Relaxed structures from a DFT study of NH adsorbed on Al-terminated NiAl(100)

They can include metastable forms and reference structures, such as a clean host or a free molecule. Learned potentials proposed many of the starting structures, and made any amorphous part.

A slab (Al48HNNi36), relaxed in rev-vdW-DF2 with the first 48 atoms held:
86
Lattice="10.3862 0 0 -3.9947 9.5872 0 0 0 25" pbc="T T F"
Al 1.997 0.4 6
Al 5.992 1.198 6
Al -0.399 1.997 6
Al 3.595 2.796 6
Al 7.59 3.595 6
Al 1.198 4.394 6
Al 5.193 5.193 6
Al -1.198 5.992 6
Al 2.796 6.791 6
Al 6.791 7.59 6
Al 0.399 8.389 6
Al 4.394 9.188 6
Ni 0 0 7.44
Ni 3.995 0.799 7.44
Ni 7.989 1.598 7.44
Ni 1.598 2.397 7.44
Ni 5.593 3.196 7.44
Ni -0.799 3.995 7.44
Ni 3.196 4.794 7.44
Ni 7.19 5.593 7.44
Ni 0.799 6.392 7.44
Ni 4.794 7.19 7.44
Ni -1.598 7.989 7.44
Ni 2.397 8.788 7.44
Al 1.997 0.4 8.881
Al 5.992 1.198 8.881
Al -0.399 1.997 8.881
Al 3.595 2.796 8.881
Al 7.59 3.595 8.881
Al 1.198 4.394 8.881
Al 5.193 5.193 8.881
Al -1.198 5.992 8.881
Al 2.796 6.791 8.881
Al 6.791 7.59 8.881
Al 0.399 8.389 8.881
Al 4.394 9.188 8.881
Ni 0 0 10.321
Ni 3.995 0.799 10.321
Ni 7.989 1.598 10.321
Ni 1.598 2.397 10.321
Ni 5.593 3.196 10.321
Ni -0.799 3.995 10.321
Ni 3.196 4.794 10.321
Ni 7.19 5.593 10.321
Ni 0.799 6.392 10.321
Ni 4.794 7.19 10.321
Ni -1.598 7.989 10.321
Ni 2.397 8.788 10.321
Al 2 0.401 11.766
Al 5.949 1.193 11.782
Al -0.412 2.014 11.765
Al 3.581 2.767 11.794
Al 7.578 3.637 11.782
Al 1.213 4.352 11.776
Al 5.215 5.217 11.794
Al -1.192 5.983 11.772
Al 2.841 6.793 11.776
Al 6.791 7.587 11.766
Al 0.411 8.386 11.771
Al 4.374 9.193 11.765
Ni 10.376 0.006 13.141
Ni 7.899 1.658 13.215
Ni 5.567 3.213 13.245
Ni 3.232 4.77 13.229
Ni 0.885 6.334 13.186
Ni -1.596 7.988 13.163
Ni -0.793 4.003 13.266
Ni 2.391 8.779 13.266
Ni 3.89 0.718 13.375
Ni 1.568 2.285 13.358
Ni 7.225 5.72 13.375
Ni 4.886 7.261 13.359
Al 5.935 1.195 14.608
Al -0.485 1.977 14.589
Al 3.59 2.789 14.637
Al 7.571 3.649 14.608
Al 1.229 4.353 14.605
Al 5.197 5.201 14.637
Al -1.101 6.016 14.615
Al 2.846 6.779 14.605
Al 0.415 8.29 14.615
Al 4.379 9.275 14.589
Al 1.924 0.332 14.779
Al 6.825 7.683 14.778
N -2.884 8.846 16.047
H -2.511 8.597 16.966

A slab (Al48HNNi36), relaxed in rev-vdW-DF2 with the first 48 atoms held:
86
Lattice="10.3862 0 0 -3.9947 9.5872 0 0 0 25" pbc="T T F"
Al 1.997 0.4 6
Al 5.992 1.198 6
Al -0.399 1.997 6
Al 3.595 2.796 6
Al 7.59 3.595 6
Al 1.198 4.394 6
Al 5.193 5.193 6
Al -1.198 5.992 6
Al 2.796 6.791 6
Al 6.791 7.59 6
Al 0.399 8.389 6
Al 4.394 9.188 6
Ni 0 0 7.44
Ni 3.995 0.799 7.44
Ni 7.989 1.598 7.44
Ni 1.598 2.397 7.44
Ni 5.593 3.196 7.44
Ni -0.799 3.995 7.44
Ni 3.196 4.794 7.44
Ni 7.19 5.593 7.44
Ni 0.799 6.392 7.44
Ni 4.794 7.19 7.44
Ni -1.598 7.989 7.44
Ni 2.397 8.788 7.44
Al 1.997 0.4 8.881
Al 5.992 1.198 8.881
Al -0.399 1.997 8.881
Al 3.595 2.796 8.881
Al 7.59 3.595 8.881
Al 1.198 4.394 8.881
Al 5.193 5.193 8.881
Al -1.198 5.992 8.881
Al 2.796 6.791 8.881
Al 6.791 7.59 8.881
Al 0.399 8.389 8.881
Al 4.394 9.188 8.881
Ni 0 0 10.321
Ni 3.995 0.799 10.321
Ni 7.989 1.598 10.321
Ni 1.598 2.397 10.321
Ni 5.593 3.196 10.321
Ni -0.799 3.995 10.321
Ni 3.196 4.794 10.321
Ni 7.19 5.593 10.321
Ni 0.799 6.392 10.321
Ni 4.794 7.19 10.321
Ni -1.598 7.989 10.321
Ni 2.397 8.788 10.321
Al -1.215 6.002 11.745
Al 5.934 1.16 11.826
Al -0.392 2.022 11.774
Al 3.582 2.768 11.818
Al 7.579 3.594 11.763
Al 1.228 4.343 11.77
Al 5.161 5.179 11.787
Al 2.851 6.775 11.754
Al 6.826 7.63 11.764
Al 0.392 8.419 11.774
Al 4.371 9.2 11.761
Al 2.037 0.43 11.85
Ni 0.842 6.368 12.944
Ni -0.031 0.096 13.221
Ni 7.964 1.592 13.179
Ni 5.611 3.208 13.245
Ni -0.806 4.05 13.218
Ni 7.18 5.62 13.205
Ni 4.873 7.256 13.155
Ni -1.562 7.944 13.311
Ni 2.371 8.698 13.377
Ni 1.486 2.501 13.456
Ni 3.132 4.623 13.486
Ni 4.077 0.405 13.67
Al 3.637 2.583 14.594
Al 7.578 3.581 14.635
Al 5.232 5.206 14.605
Al 2.989 6.737 14.552
Al 6.767 7.64 14.638
Al 4.414 9.196 14.619
Al 1.909 0.373 14.658
Al 6.074 1.196 14.662
Al -0.51 2.066 14.671
Al 1.044 4.701 14.726
Al -1.356 5.934 14.663
Al 0.475 7.887 14.785
N 0.152 6.182 15.831
H 0.063 6.143 16.855

A slab (Al48HNNi36), relaxed in rev-vdW-DF2 with the first 48 atoms held:
86
Lattice="10.3862 0 0 -3.9947 9.5872 0 0 0 25" pbc="T T F"
Al 1.997 0.4 6
Al 5.992 1.198 6
Al -0.399 1.997 6
Al 3.595 2.796 6
Al 7.59 3.595 6
Al 1.198 4.394 6
Al 5.193 5.193 6
Al -1.198 5.992 6
Al 2.796 6.791 6
Al 6.791 7.59 6
Al 0.399 8.389 6
Al 4.394 9.188 6
Ni 0 0 7.44
Ni 3.995 0.799 7.44
Ni 7.989 1.598 7.44
Ni 1.598 2.397 7.44
Ni 5.593 3.196 7.44
Ni -0.799 3.995 7.44
Ni 3.196 4.794 7.44
Ni 7.19 5.593 7.44
Ni 0.799 6.392 7.44
Ni 4.794 7.19 7.44
Ni -1.598 7.989 7.44
Ni 2.397 8.788 7.44
Al 1.997 0.4 8.881
Al 5.992 1.198 8.881
Al -0.399 1.997 8.881
Al 3.595 2.796 8.881
Al 7.59 3.595 8.881
Al 1.198 4.394 8.881
Al 5.193 5.193 8.881
Al -1.198 5.992 8.881
Al 2.796 6.791 8.881
Al 6.791 7.59 8.881
Al 0.399 8.389 8.881
Al 4.394 9.188 8.881
Ni 0 0 10.321
Ni 3.995 0.799 10.321
Ni 7.989 1.598 10.321
Ni 1.598 2.397 10.321
Ni 5.593 3.196 10.321
Ni -0.799 3.995 10.321
Ni 3.196 4.794 10.321
Ni 7.19 5.593 10.321
Ni 0.799 6.392 10.321
Ni 4.794 7.19 10.321
Ni -1.598 7.989 10.321
Ni 2.397 8.788 10.321
Al 1.226 4.345 11.744
Al -1.255 5.998 11.744
Al 2.853 6.785 11.744
Al 0.372 8.438 11.744
Al 1.984 0.412 11.809
Al 5.988 1.194 11.787
Al -0.395 2.002 11.787
Al 3.608 2.784 11.809
Al 7.593 3.601 11.787
Al 5.21 5.186 11.808
Al 6.775 7.597 11.809
Al 4.392 9.182 11.787
Ni 0.799 6.391 12.876
Ni -0.759 4.054 13.242
Ni 2.358 8.729 13.239
Ni 10.342 0.029 13.28
Ni 7.99 1.598 13.259
Ni 5.636 3.166 13.28
Ni 3.19 4.798 13.307
Ni -1.591 7.986 13.309
Ni 3.972 0.774 13.356
Ni 1.621 2.422 13.355
Ni 7.205 5.623 13.354
Ni 4.779 7.16 13.356
Al 6.009 1.141 14.642
Al -0.416 2.054 14.642
Al 7.648 3.602 14.642
Al 1.174 4.534 14.603
Al -1.06 6.023 14.602
Al 2.659 6.761 14.603
Al 0.425 8.249 14.603
Al 4.335 9.181 14.642
Al 1.959 0.389 14.677
Al 3.633 2.808 14.676
Al 5.197 5.153 14.676
Al 6.787 7.629 14.676
N 0.806 6.395 15.658
H 0.806 6.395 16.693
